Calculated properties

| compound | case | theory | remark | result |
|---|---|---|---|---|
| Si(100)-2×1 with both atoms of every dimer capped by a single H | reaction Si-H* + MoOCl4 → Si-MoOCl3* + HCl (ligand exchange on a hydrogen-ended surface), 1.18 nm² cell | transition-state theory on HSE06-D3(BJ)//r2SCAN+rVV10 | not checked against measurements; a higher saddle may lie on the way; its electronic state is in doubt; the path was followed in a higher electronic state | log₁₀ of the rate of crossing the barrier from the gas, per free site, in s⁻¹, at p = 1 Torr and T = 100 °C 0.6; log₁₀ of the rate of crossing the barrier from the gas, per free site, in s⁻¹, at p = 1 Torr and T = 200 °C 0.6; log₁₀ of the rate of crossing the barrier from the gas, per free site, in s⁻¹, at p = 1 Torr and T = 300 °C 0.7; log₁₀ of the rate of crossing the barrier from the gas, per free site, in s⁻¹, at p = 1 Torr and T = 400 °C 0.8 |
| OH-terminated a-SiO₂, 4.1 OH/nm² | etch step (*O)SiF3 + H2O(g) → *OH + SiF3(OH)(g) (H2O breaking the last Si-O back bond; once the site has reacted with 2 HF), at a site where one Si atom starts bonded to F at 1.57, F at 1.57, F at 1.57, O at 1.59 Å, 1.45 nm² cell | transition-state theory on ωB97M-V//r2SCAN+rVV10 | r2SCAN+rVV10 missed its lab check on barriers; one patch of a glass that a learned potential made; one site of one small amorphous model; the surface is metastable, as it has a lower form | log10 of the rate per vacant site in s⁻¹ for barrier crossing from the gas phase, 1 Torr and 250 °C -6.0; log10 of the rate per vacant site in s⁻¹ for barrier crossing from the gas phase, 1 Torr and 600 °C -3.0; log10 k (k in s⁻¹) at 25 °C, starting from the adsorbed state -12.7; log10 k (k in s⁻¹) at 250 °C, starting from the adsorbed state -2.2; log10 k (k in s⁻¹) at 600 °C, starting from the adsorbed state 3.4 |
| bare silicon (001) wafer surface, 2×1 reconstructed | reaction SiH3Cl(g) → SiH2Cl* + H* (dissociative adsorption; SiH2Cl goes to the Ge atom and H to the Si atom) at neighbouring atoms of two dimers in one row (bare Si and bare Ge), 2.36 nm² cell | transition-state theory on RPBE//r2SCAN+rVV10 | r2SCAN+rVV10 missed its lab check on barriers; a state with two lone dangling bonds may have a lower, spin-polarized form | log₁₀ of the rate of crossing the barrier from the gas, per free site, in s⁻¹, at p = 1 Torr and T = 400 °C -2.6; log₁₀ of the rate of crossing the barrier from the gas, per free site, in s⁻¹, at p = 1 Torr and T = 600 °C -1.6; log₁₀ of the rate of crossing the barrier from the gas, per free site, in s⁻¹, at p = 1 Torr and T = 800 °C -0.9; log₁₀ of the rate of crossing the barrier from the gas, per free site, in s⁻¹, at p = 1 Torr and T = 1000 °C -0.4 |
| β-phase Si₃N₄(0001) with mixed surface termination, 6.0 NH₂ plus 6.0 NH per nm² | etch step (*N)Si(OH)3 + HCOOH(g) → *NH + Si(OCHO)(OH)3(g) (HCOOH breaking the last Si-N back bond; once the site has reacted with 2 H2O), 1.50 nm² cell | transition-state theory on ωB97M-V//r2SCAN+rVV10 with a CCSD(T) cluster correction | r2SCAN+rVV10 missed its lab check on barriers | log10 of the rate per vacant site in s⁻¹ for barrier crossing from the gas phase, 1 Torr and 250 °C -8.7; log10 of the rate per vacant site in s⁻¹ for barrier crossing from the gas phase, 1 Torr and 600 °C -5.1; log10 k (k in s⁻¹) at 25 °C, starting from the adsorbed state -16.2; log10 k (k in s⁻¹) at 250 °C, starting from the adsorbed state -4.1; log10 k (k in s⁻¹) at 600 °C, starting from the adsorbed state 2.4 |
| clean silicon (001) 2×1 surface with one carbon atom just beneath the site | reaction AsH3(g) → AsH2* + H* (dissociative adsorption) at the two atoms of one dimer (bare Si and bare Si), 2.36 nm² cell | transition-state theory on r2SCAN+rVV10 | this method missed its lab check on barriers | log₁₀ of the rate of crossing the barrier from the gas, per free site, in s⁻¹, at p = 1 Torr and T = 400 °C 4.5; log₁₀ of the rate of crossing the barrier from the gas, per free site, in s⁻¹, at p = 1 Torr and T = 600 °C 4.1; log₁₀ of the rate of crossing the barrier from the gas, per free site, in s⁻¹, at p = 1 Torr and T = 800 °C 3.9; log₁₀ of the rate of crossing the barrier from the gas, per free site, in s⁻¹, at p = 1 Torr and T = 1000 °C 3.7; log10 k (s⁻¹) for barrier crossing from the adsorbed state, 400 °C 9.3; log10 k (s⁻¹) for barrier crossing from the adsorbed state, 600 °C 10.0 |
| mono-Cl-terminated Ge(100)-(2×1) (one Cl bonded to each dimer atom) | etch step (*Ge)2(*GeCl)GeCl + HCl(g) → (*Ge)2GeCl2 + *GeHCl (HCl breaking the Ge-Ge dimer bond), 1.28 nm² cell | transition-state theory on rev-vdW-DF2//r2SCAN+rVV10 | r2SCAN+rVV10 missed its lab check on barriers | log10 of the rate per vacant site in s⁻¹ for barrier crossing from the gas phase, 1 Torr and 25 °C -17.4; log10 of the rate per vacant site in s⁻¹ for barrier crossing from the gas phase, 1 Torr and 250 °C -8.7; log10 of the rate per vacant site in s⁻¹ for barrier crossing from the gas phase, 1 Torr and 600 °C -3.9; log10 k (k in s⁻¹) at 25 °C, starting from the adsorbed state -10.5 |
| GaN(10-10), with one NH2 on each top Ga and one H on each top N | reaction N-GaMe2* + NH2 → N-GaMe(CH2)* + NH3 (hydrogen abstraction by a radical; following N-H* + GaMe3 → N-GaMe2* + CH4; the grafted Ga is bonded to one N and one NH2 of the surface), 0.99 nm² cell | transition-state theory on HSE06-D3(BJ)//r2SCAN+rVV10 | not checked against measurements | base-10 logarithm of the forward reaction rate (s⁻¹ per vacant site) for the gaseous reactant at 1 Torr and 100 °C 2.5; base-10 logarithm of the forward reaction rate (s⁻¹ per vacant site) for the gaseous reactant at 1 Torr and 200 °C 2.5; base-10 logarithm of the forward reaction rate (s⁻¹ per vacant site) for the gaseous reactant at 1 Torr and 300 °C 2.6; base-10 logarithm of the forward reaction rate (s⁻¹ per vacant site) for the gaseous reactant at 1 Torr and 400 °C 2.6; log10 k for the surface reaction of the adsorbed reactant (k in s⁻¹, 100 °C) 8.3; log10 k for the surface reaction of the adsorbed reactant (k in s⁻¹, 200 °C) 8.7 |